At the PET-MAD-S 1.6 (machine-learned potential) level, GaAlB$_2$N$_4$ (P1) (P1-ordered, unlike-pair fraction 58%) shows a formation energy of -0.97 eV/atom.
At the PBE+D3(BJ) level, Mo2S3Se (P3m1) shows a volume of 17.8 Å³/atom.
At the PBEsol level, Hf2ZrSiO8 (Pmm2) shows a volume of 10.4 Å³/atom.
At the PET-OMat-S (machine-learned potential) level, Ag2CoSb (Fm-3m) (remark: not the ground state; without LO-TO splitting) shows a highest zone-center phonon frequency of 123 cm-1.
According to PBEsol, Ru$_3$Al (Fm$\bar{3}$m) (external pressure of 12 GPa) has a computed band gap of 0.00 eV.
According to LDA, Al$_3$As$_3$N$_8$ (P$\bar{6}$) (external pressure of 15 GPa) has a lattice constant a of 7.801 Å, a lattice constant c of 2.949 Å, a density of 4.463 g/cm³, a mean distance to the nearest neighbour of 1.733 Å and a mean distance from the As site to its 4 nearest neighbours of 1.770 Å.
According to PBE, ScSn3As4 (Pm-3m) has a volume of 23.7 Å³/atom.
At the SCAN level, Te (Pm-3m) shows a density of states within about 0.4 eV of the Fermi level of 0.532 states/eV per atom.
According to PBE, ordered ZrSi$_{0.5}$Ge$_{0.5}$ (Pmmm) (fixed Ti$_2$SiGe cell) has a density of states within about 0.2 eV of the Fermi level of 0.384 states/eV per atom and a mean Fermi velocity of 5.985 10⁵ m/s.
According to HSE06@PBE, potassium hexabromoselenate (Fm$\bar{3}$m) (external pressure of 3 GPa) has a computed band gap of 2.12 eV.
At the optB86b-vdW level, Ge$_{11}$Si (Cm) (remark: doubtful: it includes the strain energy of another functional's geometry) shows a formation energy of 0.02 eV/atom.
At the rev-vdW-DF2 level, NbWSSe$_3$ (P3m1) shows a lattice constant a of 3.336 Å, a lattice constant c of 12.78 Å, a density of 7.356 g/cm³ and a mean distance to the nearest neighbour of 2.534 Å.